DFT results

HSE06 (partly with r2SCAN force constants) + T-matrix and Boltzmann transport run on GaInZnO4 in R3m, Ti_Ga center, ordered model, q = +1, n_def = 1×10²⁰ cm⁻³, T = 300 K, BTE-RTA without phonon-carrier scattering (remark: the same calculation in r2SCAN missed its lab check on dopants that give free carriers; the defect's scattering is probably a little low; the real, disordered material conducts heat much less well) finished: MFP below which phonons contribute 50% of the lattice thermal conductivity = 150 nm